1. monoclinic CsRb₃Ga₄S₈ (C2): PET-OMat-S (machine-learned potential) formation enthalpy -1.04 eV per atom